rhombohedral Li₂GeCrS₆ (space group R3), constrained to the Li₂GeMoS₆ lattice
functional: PBEsol
remark: doubtful
mean distance to the nearest neighbour: 2.297 Å
mean distance from the Cr site to its 6 nearest neighbours: 2.286 Å

Zr2VN3 (space group C2/m), +2% biaxial strain in the (001) plane, other dimensions held
functional: PBEsol
mean distance to the nearest neighbour: 2.146 Å
shortest distance from N to its first shell of neighbours: 2.119 Å
longest distance from N to its first shell of neighbours: 2.352 Å

monoclinic ordered La₄N₂S₁.₅Se₁.₅ (space group Pm), (001) plane strained biaxially by -2.25%, remaining dimensions unchanged
functional: PBEsol
mean distance to the nearest neighbour: 2.537 Å
shortest distance from N to its first shell of neighbours: 2.315 Å
longest distance from N to its first shell of neighbours: 2.393 Å

monoclinic silica (space group C2/c), under uniaxial strain of +1.6% in the [001] direction, other dimensions fixed
functional: PBEsol
mean distance to the nearest neighbour: 1.616 Å
shortest distance from Si to its first shell of neighbours: 1.612 Å
longest distance from Si to its first shell of neighbours: 1.622 Å